| compound | space group | case | method | remark | result |
|---|---|---|---|---|---|
| BaPd4SnP2 | #123 | neutral missing Ba atom, 32-atom cell, from the pure elements | PET-OMAD-S (machine-learned potential) | - | formation energy 3.50 eV |
| BaTiN2 | #129 | - | HSE06 | - | computed bandgap 1.75 eV |
| Ge8SSe6Te | #1 | neutral Li interstitial, 32-atom cell, from the pure elements | vdW-DF3-opt1 | doubtful: it includes the strain energy of another functional's geometry | formation energy 0.03 eV |
| Y25Sb5Se18Cl2 | P1 | far pair | r²SCAN | doubtful: the reference from which the result counts may be unsound | E(pair) − E(isolated defects) -0.247 eV |
| TiVO3 | #155 | neutral Ti-on-vanadium antisite, 40-atom cell | LDA+U | - | total magnetization of the cell 1 μ_B; maximum local spin moment 2.282 μ_B |
| CoPdNi2 | I-4m2 | (100) surface, 8.9 Å film | GGA-PBEsol | - | net magnetization 0.91 μ_B/atom |
| Ga4Al3P3As4 | #160 | neutral missing As atom (site 3 of 4), 42-atom cell, from the pure elements | r2SCAN+rVV10 | - | formation energy 4.20 eV |
| Sb2Te3 | #164 | isolated sheet, 1 layer | r2SCAN+D4 | doubtful: it includes the strain energy of another functional's geometry | ΔH_f -0.08 eV/atom |
| RuCo2Ni2 | C2/m | (001) surface, 10.6 Å film | GGA-PBEsol | - | net magnetization 0.84 μ_B/atom |
| paramelaconite (Cu4O3) | - | Li dopant on a Cu site (4-fold site), 1 in 16 | GGA-PBEsol | doubtful: it relaxed to a cell whose proportions differ from the given one's by over 8% | average DOS within approximately ±0.4 eV of the Fermi level 0.384 states/eV per atom; spin polarization ratio near the Fermi energy -0.70 %; total magnetization of the cell 1.358 μ_B; maximum local spin moment 0.350 μ_B |
| Y3Sc2AlIn2N8 | #10 | - | r²SCAN | - | ΔH_f -1.36 eV/atom |
| Al2BAs3 | #44 | neutral missing B atom, 30-atom cell | LDA | - | computed largest energy gap near the Fermi level 0.839 eV; computed highest occupied to lowest unoccupied eigenvalue gap 0.000 eV |